Simulation summary

NbPdAl (Cmcm); r2SCAN meta-GGA; reflectivity for light of wavelength 450 nm: 50 %; reflectivity for light of wavelength 550 nm: 52 %; reflectivity for light of wavelength 633 nm: 57 %; reflectivity for light of wavelength 650 nm: 58 %
PtAlSe$_{4}$ (P2/m, no. 10); r2SCAN+rVV10; reflectivity for light of wavelength 450 nm: 41 %; reflectivity for light of wavelength 550 nm: 41 %; reflectivity for light of wavelength 633 nm: 40 %; reflectivity for light of wavelength 650 nm: 40 %
Ni$_{2}$RuRh$_{5}$ (I4/mmm, no. 139); r2SCAN meta-GGA; reflectivity for light of wavelength 450 nm: 73 %; reflectivity for light of wavelength 550 nm: 76 %; reflectivity for light of wavelength 633 nm: 77 %; reflectivity for light of wavelength 650 nm: 78 %
Y$_{2}$MgN (P6$_{3}$/mmc, no. 194); r2SCAN meta-GGA; reflectivity for light of wavelength 450 nm: 44 %; reflectivity for light of wavelength 550 nm: 52 %; reflectivity for light of wavelength 633 nm: 63 %; reflectivity for light of wavelength 650 nm: 64 %
SrAu4In (F-43m); r2SCAN meta-GGA; reflectivity for light of wavelength 450 nm: 51 %; reflectivity for light of wavelength 550 nm: 64 %; reflectivity for light of wavelength 633 nm: 67 %; reflectivity for light of wavelength 650 nm: 68 %
CaMg2Rh2 (P4/mbm); r2SCAN meta-GGA; reflectivity for light of wavelength 450 nm: 50 %; reflectivity for light of wavelength 550 nm: 52 %; reflectivity for light of wavelength 633 nm: 50 %; reflectivity for light of wavelength 650 nm: 51 %
La$_{2}$Rh$_{2}$Au (P4/mbm, no. 127); r2SCAN meta-GGA; reflectivity for light of wavelength 450 nm: 52 %; reflectivity for light of wavelength 550 nm: 55 %; reflectivity for light of wavelength 633 nm: 58 %; reflectivity for light of wavelength 650 nm: 57 %
La$_{5}$Pd$_{6}$ (Cmmm, no. 65); r2SCAN meta-GGA; reflectivity for light of wavelength 450 nm: 46 %; reflectivity for light of wavelength 550 nm: 47 %; reflectivity for light of wavelength 633 nm: 49 %; reflectivity for light of wavelength 650 nm: 50 %
Ca$_{3}$Ag$_{8}$Ga$_{3}$ (Immm, no. 71); r2SCAN meta-GGA; reflectivity for light of wavelength 450 nm: 73 %; reflectivity for light of wavelength 550 nm: 74 %; reflectivity for light of wavelength 633 nm: 77 %; reflectivity for light of wavelength 650 nm: 78 %
Li$_{6}$CdPb (R$\bar{3}$m, no. 166); r2SCAN meta-GGA; reflectivity for light of wavelength 450 nm: 28 %; reflectivity for light of wavelength 550 nm: 62 %; reflectivity for light of wavelength 633 nm: 73 %; reflectivity for light of wavelength 650 nm: 75 %
Sc$_{5}$IrGa$_{4}$ (P4/mmm, no. 123); r2SCAN meta-GGA; reflectivity for light of wavelength 450 nm: 54 %; reflectivity for light of wavelength 550 nm: 57 %; reflectivity for light of wavelength 633 nm: 58 %; reflectivity for light of wavelength 650 nm: 59 %
Nd$_{12}$Re$_{5}$C$_{15}$ (P$\bar{6}$2m, no. 189); r2SCAN meta-GGA; reflectivity for light of wavelength 450 nm: 42 %; reflectivity for light of wavelength 550 nm: 42 %; reflectivity for light of wavelength 633 nm: 44 %; reflectivity for light of wavelength 650 nm: 44 %
Ag$_{6}$InBi (Pmm2, no. 25); r2SCAN meta-GGA; reflectivity for light of wavelength 450 nm: 61 %; reflectivity for light of wavelength 550 nm: 68 %; reflectivity for light of wavelength 633 nm: 72 %; reflectivity for light of wavelength 650 nm: 72 %
ordered BaMg$_{1.5}$Zn$_{0.5}$ (R$\bar{3}$m, no. 166); r2SCAN meta-GGA; reflectivity for light of wavelength 450 nm: 49 %; reflectivity for light of wavelength 550 nm: 63 %; reflectivity for light of wavelength 633 nm: 67 %; reflectivity for light of wavelength 650 nm: 68 %
PrFeSi (P4/nmm); r2SCAN meta-GGA; reflectivity for light of wavelength 450 nm: 42 %; reflectivity for light of wavelength 550 nm: 43 %; reflectivity for light of wavelength 633 nm: 46 %; reflectivity for light of wavelength 650 nm: 47 %
La2Pd3AlGe4 (P-4m2); r2SCAN meta-GGA; reflectivity for light of wavelength 450 nm: 48 %; reflectivity for light of wavelength 550 nm: 49 %; reflectivity for light of wavelength 633 nm: 46 %; reflectivity for light of wavelength 650 nm: 46 %